Calculated properties

[r²SCAN] amorphous InGaZnO4, Zn atom (bonded to 4 O; 2.94 Å from the defect) at interstitial H (charge +1; as a hydroxyl; nearest metals Ga at 2.5 Å, Zn at 2.5 Å, Zn at 2.7 Å, Ga at 2.7 Å and Ga at 2.8 Å) (remark: such values missed their lab check; a learned potential made the glass; includes a lasting rearrangement of the glass): ⁶⁷Zn C_Q = -20.2 MHz, quadrupolar asymmetry parameter η_Q = 0.78